We ran rev-vdW-DF2//r²SCAN+rVV10 on the reaction Ge-H* + WF6 → Ge-WF5* + HF (ligand exchange on a hydrogen-ended surface) on H-capped Ge(111) surface, one H per top-layer Ge atom (slab model with a 1.25 nm² lateral cell) (remark: not checked against measurements) and found that its adsorption energy prior to reaction, negative for binding is -0.24 eV, its energy of reaction between isolated reactants and isolated products is 0.89 eV, its pre-desorption reaction energy, from separated reactants to adsorbed products is 0.84 eV and its product desorption energy is 0.05 eV.
When the reaction NH3 → NH2* + H* (dissociative adsorption) on clean GaAs(110) (slab model with a 1.35 nm² lateral cell) is calculated with ωB97M-V//r²SCAN+rVV10 (remark: not checked against measurements), the adsorption energy prior to reaction, negative for binding is -1.33 eV, the E(product) − E(separated reactants) is 0.19 eV and the E(product, best site found) − E(separated reactants) is -0.21 eV.
We ran HSE06-D3(BJ)//r²SCAN+rVV10 on the reaction Sn-O-H* + SiH(NMe2)3 → Sn-O-SiH(NMe2)2* + HNMe2 (next cycle's ligand exchange; following O-H* + SnCl4 → O-SnCl3* + HCl and then O-SnCl3* + H2O → O-SnCl2(OH)* + HCl and then O-SnCl2(OH)* + H2O → O-SnCl(OH)2* + HCl and then O-SnCl(OH)2* + H2O → O-Sn(OH)3* + HCl; the grafted Sn is bonded to one O and one OH of the surface) on α-cristobalite SiO2(101) with a single-silanol surface concentration of 4.9 × 10¹⁴ cm⁻² (simulation box cross-sectional area: 1.63 nm2) (remark: not checked against measurements; includes a rearrangement of the surface; the starting surface has a lower form) and found that its adsorption energy prior to reaction (negative values indicate binding) is -1.02 eV.
When the ligand transfer F* + AlCl2(CH3) → Cl* + AlFCl(CH3), which hands Cl to a top Al atom (originally bonded to 3 O and 3 F) on fluorinated α-Al2O3(0001), θ(F) = 15.3 nm⁻² (periodic surface cell, 1.37 nm² in area) is calculated with HSE06-D3(BJ)//r²SCAN+rVV10 (remark: not checked against measurements), the pre-reaction adsorption energy, negative for a bound state is -0.51 eV and the energy of the separated products relative to the separated reactants, in the most stable surface configuration found is 0.78 eV.
When the ligand transfer F* + SOCl2 → Cl* + SOFCl, which hands Cl to a top Zn atom (originally bonded to 5 F) on (110) surface of ZnF2 (periodic surface cell, 1.65 nm² in area) is calculated with rev-vdW-DF2//r²SCAN+rVV10 (remark: not checked against measurements), the pre-reaction adsorption energy, negative for a bound state is -0.89 eV, the E_rxn, isolated reactants to isolated products is -0.08 eV, the energy of the adsorbed product state with respect to the separated reactants is -0.29 eV, the E_des of the gaseous product is 0.22 eV and the energy of the separated products relative to the separated reactants, in the most stable surface configuration found is -0.27 eV.
We ran r²SCAN+rVV10 on the etch step *La + *OH + HF(g) → *La-F + H2O(g) (HF turning OH into H2O) on hydroxylated hexagonal La2O3(0001), with 10.0 OH per nm² (simulation box with 1.20 nm² in-plane area) (remark: not checked against measurements; the surface has many forms, and lower ones may exist; the surface is metastable, as it has a lower form) and found that its pre-reaction adsorption energy (negative = favorable) is -1.10 eV, its E(separated products) − E(separated reactants) is -0.74 eV, its ΔE on going from isolated reactants to isolated products at the preferred site among those tested is -0.90 eV and its energy change on forming the adsorbed products from the separated reactants is -1.43 eV.
When the etch step CCl4(g) → CCl3 (near the surface, with no covalent bond to it) + Cl (on 2 In), where the CCl3 is held as a cation (CCl4 breaking its C-Cl bond) on pristine bixbyite In2O3(111) (simulation box with 1.78 nm² in-plane area) is calculated with RPBE//r²SCAN+rVV10 (remark: not checked against measurements), the pre-reaction adsorption energy (negative = favorable) is 0.26 eV and the energy change on forming the product from the separated reactants is 0.49 eV.
We ran HSE06-D3(BJ)//r²SCAN+rVV10 on the etch step Cl2(g) → Cl (on a further Si) + Cl (on a further Si), with the surface's Si-Si and Si-Si parted, and Si-H formed (the first reaction of Cl2 near the Ge-Si back bond of (*Si)GeCl3) on (111) surface of silicon with one H atop every top-layer Si atom (periodic surface cell, 1.15 nm² in area) (remark: not checked against measurements) and found that its pre-reaction adsorption energy, negative for a bound state is -0.28 eV and its energy of the product relative to the separated reactants is -0.79 eV.
When the reaction O-ZrCl3* + H2O → O-ZrCl2(OH)* + HCl (co-reactant's ligand exchange; following O-H* + ZrCl4 → O-ZrCl3* + HCl; the grafted Zr is bonded to one O and one OH of the surface) on amorphous HfO2 with 6.7 OH per nm² (1.19 nm² cell) is calculated with r²SCAN+rVV10 (remark: not checked against measurements; includes a rearrangement of the surface; one patch of a glass that a learned potential made), the adsorption energy prior to reaction (negative values indicate binding) is -1.09 eV.
When the reaction GaCl3(g) → GaCl2* + Cl* (dissociative adsorption; GaCl2 goes to the As atom and Cl to the In atom) at a threefold atom at the trench's edge and the dimer atom that it bears (bare In and bare As) on clean InAs(001)-(2×4)β2 (slab model with a 2.96 nm² lateral cell) is calculated with rev-vdW-DF2//r²SCAN+rVV10 (remark: not checked against measurements), the adsorption energy prior to reaction, negative for binding is -1.49 eV and the E(product) − E(separated reactants) is -0.91 eV.
We ran r²SCAN+rVV10 on the reaction O-H* + AlMe3 → O-AlMe2* + CH4 (first ligand exchange) on hydroxylated rutile SnO2(110) at terminal and bridging OH coverages of 4.7 and 4.7 per nm² (slab model with a 1.29 nm² lateral cell) (remark: not checked against measurements; other bonds change too; sensitive to the slab's thickness) and found that its adsorption energy prior to reaction, negative for binding is -1.35 eV, its energy of reaction between isolated reactants and isolated products is -3.00 eV, its pre-desorption reaction energy, from separated reactants to adsorbed products is -3.20 eV and its product desorption energy is 0.20 eV.
We ran ωB97M-V//r²SCAN+rVV10 on the ligand transfer F* + TiCl4 → Cl* + TiFCl3, which hands Cl to a top Sc atom (originally bonded to 5 F; already with 2 Cl in place of as many F) on ScF3(100) surface at its five-coordinated site (periodic surface cell, 1.62 nm² in area) (remark: not checked against measurements) and found that its pre-reaction adsorption energy, negative for a bound state is -1.27 eV.